Calculated properties

BaLa$_{2}$Ni (R3m)
functional: r2SCAN
calculated band gap: 0.0 eV

Na$_{3}$LiH$_{4}$Se$_{4}$ (P1)
functional: HSE06
calculated band gap: 3.8 eV

LuScAu$_{2}$O$_{6}$ (P2/m)
functional: PBEsol
calculated band gap: 0.2 eV

TaAu (P4/mmm), on the lattice of TaPt
functional: WC
calculated band gap: 0.0 eV

Zn5Ga2S8 (I-4m2)
functional: HISS
calculated band gap: 3.6 eV

Sr$_{2}$LiSi (Amm2), in the unit cell of Sr$_{2}$CuSi
functional: HSE06
calculated band gap: 0.0 eV

Al$_{3}$PSb$_{2}$ (I-4m2), under biaxial strain of -1.5% in the (001) plane
functional: GLLB-SC
calculated band gap: 1.7 eV

InGa$_{3}$Te$_{3}$S (P3m1), under an applied pressure of 0.5 GPa
functional: TASK
calculated band gap: 1.3 eV

Cu3O (P-31m)
functional: HISS
remark: doubtful
calculated band gap: 0.7 eV

LaAgOSe (P4/nmm), +1% uniaxial strain along [001]
functional: HSE06
calculated band gap: 2.2 eV

Ga3AlSb2PN (Pm)
functional: r2SCAN
calculated band gap: 0.0 eV

In$_{3}$AlAs$_{4}$ (P-43m), in the unit cell of In$_{3}$AlSb$_{4}$
functional: PBEsol
calculated band gap: 0.0 eV

FeNi$_{3}$ (P4/mmm), in the unit cell of FePt$_{3}$
functional: PBEsol+SOC
calculated band gap: 0.0 eV

Ga$_{2}$PN (P-4m2)
functional: mTASK
calculated band gap: 0.2 eV

BaSrCa2P2O (I4mm), +1% uniaxial strain along [001], other dimensions held
functional: HSE06
calculated band gap: 1.5 eV

SnGeSi$_{2}$O$_{8}$ (Cmm2)
functional: RS-DDH
calculated band gap: 5.5 eV

MgZnSn$_{2}$As$_{4}$ (I-4)
functional: HSE12s+SOC
calculated band gap: 0.9 eV

LuCuSSe (P3m1)
functional: HSE03
calculated band gap: 2.1 eV

RbPbTlBr6 (P312), +1.5% biaxial strain in the (11-20) plane, other dimensions held
functional: evGW0@r2SCAN
calculated band gap: 3.7 eV

RuAl$_{4}$ (P-6m2)
functional: PBEsol
calculated band gap: 0.0 eV

CuAuCdGeS3Te (P1), at 2 GPa
functional: HSE06
calculated band gap: 1.0 eV

AlSb, (110)-plane biaxial strain: +2.4%, cell clamped out of plane
functional: N12-SX
calculated band gap: 1.7 eV
expt.: unstrained AlSb (F-43m): band gap 1.63 eV (300 K, bulk)

Ba$_{2}$In$_{3}$Si (Amm2)
functional: HSE06
calculated band gap: 0.0 eV

h-BN, under uniaxial strain of -0.75% in the [1-100] direction
functional: RS-DDH
calculated band gap: 6.3 eV
expt.: unstrained BN (hexagonal, P63/mmc): band gap 5.9 eV (direct)